Within RPBE on rescaled r²SCAN geometries, F trapped at a vacancy of Al in PtAl2 in Fm-3m (F next to 2 Al, one Pt atom moved from its own site to a site of Al) (remark: not checked against measurements; the lowest interstitial has a host atom off its site, which may take a high barrier to reach; in the undisturbed crystal it would dissolve less, bind to vacancies more strongly and perhaps move faster) is found to have a ZPE-uncorrected E_bind(F_i–vacancy) with attraction taken as positive of 0.37 eV and a F–vacancy binding energy (relative to interstitial F, positive for attraction, with r2SCAN ZPE correction) of 0.36 eV.